Simulation summary

RbLi2PTe4 (I-42m) was studied in DFT (r2SCAN), where its electronic dielectric permittivity εel (r2SCAN meta-GGA) equals 5.94.
Al2S3 (Cc) was studied in DFT (r2SCAN), where its electronic dielectric permittivity εel (r2SCAN meta-GGA) equals 4.47.
La2SbN (P21/m) was studied in DFT (r2SCAN), where its electronic dielectric permittivity εel (r2SCAN meta-GGA) equals 13.44.
Within DFT (r2SCAN), monoclinic ordered Mg0.75Zn0.25O (Cm, #8) is found to have an electronic dielectric permittivity εel (r2SCAN meta-GGA) of 3.09.
Within DFT (r2SCAN), RbAlO2 (Fd-3m) is found to have an electronic dielectric permittivity εel (r2SCAN meta-GGA) of 2.66.
CaB2O4 (Pbcn) was studied in DFT (r2SCAN), where its electronic dielectric permittivity εel (r2SCAN meta-GGA) equals 2.73.
tetragonal Al2SiTe (P-4m2, #115) was studied in DFT (r2SCAN), where its electronic dielectric permittivity εel (r2SCAN meta-GGA) equals 9.77.
Within DFT (r2SCAN), tetragonal PbB2Se4 (I422, #97) is found to have an electronic dielectric permittivity εel (r2SCAN meta-GGA) of 8.53.
monoclinic LiPbI3 (P21/m, #11) was studied in DFT (r2SCAN), where its electronic dielectric permittivity εel (r2SCAN meta-GGA) equals 4.64.
Within DFT (r2SCAN), orthorhombic BaGeO3 is found to have an electronic dielectric permittivity εel (r2SCAN meta-GGA) of 3.07.
Within DFT (r2SCAN), Ba2NF (R-3m) is found to have an electronic dielectric permittivity εel (r2SCAN meta-GGA) of 4.82.
Within DFT (r2SCAN), hexagonal Ba3Ir(CN)3 (P63/m, #176) is found to have an electronic dielectric permittivity εel (r2SCAN meta-GGA) of 5.61.